Simulation summary

| Formula | Space group | Case | Theory | Remark | Result |
|---|---|---|---|---|---|
| ε-NiIn | P6/mmm | - | r2SCAN meta-GGA | not checked against measurements | square of the intraband plasma energy along the a axis 8.86 eV²; (ħω_p,c)² 62.4 eV² |
| bare Cu(111) surface | - | reaction Mo(cht)(CO)3 → C10H7MoO3* + H* (by C-H scission; Mo(cht)(CO)3 = tricarbonyl(cycloheptatriene)molybdenum), 0.88 nm² cell, gas at 10 Pa | transition-state theory on rev-vdW-DF2//r2SCAN+rVV10 | this method missed its lab check on sticking probabilities; crowded by its periodic images | log10 of the backward rate constant (s⁻¹) at 250 °C 7.6; log10 of the reactive uptake coefficient at 250 °C -3.2 |
| Co–ligand bond scission in Co(CH3C(O)CHC(CH2)O)* forming Co* and CH3C(O)CHC(CH2)O* on CoSi2(111) with Si termination | - | - | optB88-vdW//rev-vdW-DF2 | the same calculation in rev-vdW-DF2 missed its lab check; the saddle has no imaginary mode on a rigid slab; the surface itself rearranges; the barrier may be too low, as DFT didn't follow the whole path | forward activation barrier from the adsorbed reactant 0.46 eV |
| gaseous Co(CO)2⁺ | - | triplet, cation of: dicarbonylcobalt | ωB97X-D3(BJ) | - | Hirshfeld partial charge on cobalt 0.50 e; sum of the C and O Hirshfeld charges in each carbonyl ligand 0.25 e; Hirshfeld ρs(Co) 2.00; Hirshfeld spin per CO 0.00 |